DFT results

| Compound | Symmetry | System | Functional | Computed band gap [eV] |
|---|---|---|---|---|
| MgCr4S8 | R3m | +3% uniaxial strain along [11-20] | LDA | 0.00 |
| alpha-PbO2-type MgH2 | - | +1% (001) biaxial strain | HSE06 | 4.84 |